First-principles data

We ran PBEsol on the V_Pb⁰ defect (site 2 of 2) in Pb₄GeTe₅ (#12) (30-atom cell) and found that its theoretical widest gap near the Fermi level is 0.681 eV and its theoretical gap between filled and empty levels is 0.000 eV. We ran WC on the (010) facet of blossite (Cu₂V₂O₇) (5.1 Å film) (remark: not the ground state; doubtful: it includes the strain energy of another functional's geometry) and found that its surface energy is 0.52 J/m². We ran HSE06+D3(BJ) on the Gd_Zr defect in ZrTiSe₄ (#10) (1 in 4) and found that its net spin moment of the cell is 6.902 μB and its largest spin moment on one atom is 6.874 μB. We ran r2SCAN on Mg₂Hf₂Pt₄Sb₃As (#5) and found that its formation energy is -0.95 eV per atom. When the (11-20) facet of CdZn₄SeTe₄ (#160) (6.4 Å film) is calculated with HSE06, the electron affinity is 3.32 eV. We ran OFR2 on Ti₂CrCN₂ (#107) (remark: not the ground state; doubtful: it includes the strain energy of another functional's geometry) and found that its formation energy is -1.28 eV per atom. When the (110) facet of Zr₃Fe₂Ir (#123) (6.8 Å film) is calculated with HISS, the density of states within about 0.2 eV of the Fermi level is 0.325 states/eV per atom, the spin polarisation near the Fermi level is 10.43 % and the largest spin moment on one atom is 2.881 μB. When a film, in (100) orientation, of BaMnN₃ (about 8 Å thick (on the ordered crystal's own axes), with Re for the outermost Mn) is calculated with HISS, the work function is 4.03 eV. We ran PBEsol on the As_Ge defect in Mn₃Cu₄Ge₂ (#189) (1 in 6) (remark: doubtful) and found that its net spin moment of the cell is 27.91 μB. When the V_Si⁰ defect in Y₂Pt₅Si₂ (#123) (36-atom cell, from the pure elements) is calculated with r2SCAN, the formation energy is 2.25 eV. When Sb substituting for P in CdSiP2 (I-42d) (1 in 16) is calculated with r2SCAN, the substitution energy is 1.06 eV. When the P_Ga⁰ defect (next to 3 As and 1 P) in Ga₃PAsSb (#156) (36-atom cell) is calculated with HSE12, the theoretical gap between filled and empty levels is 0.000 eV, the net spin moment of the cell is 0.000 μB and the largest spin moment on one atom is 0.000 μB. We ran r2SCAN on BaSrPd₂P₂ (#164) and found that its density of states within about 0.2 eV of the Fermi level is 0.597 states/eV per atom. When a neutral vanadium-on-Ta antisite (site 1 of 2) in Ta₂WVS₈ (#156) (36-atom cell) is calculated with r2SCAN+D3(BJ), the largest spin moment on one atom is 1.466 μB. When the Li_Ag defect (site 1 of 3) in Ag₂Cu (#164) (1 in 24) is calculated with r2SCAN, the substitution energy is -0.51 eV. When the V_Fe⁰ defect in CaFe₄Al₈ (#139) (26-atom cell, from the pure elements) is calculated with MACE-MPA-0 (machine-learned potential), the formation energy is 1.67 eV.